We ran PET-OMat-S (machine-learned potential) on MoAlCu4 (No. 5) and found that its compression modulus is 145 GPa.

We ran DFT (PBEsol) on MnCrIr6 (No. 187) and found that its compression modulus is 338 GPa.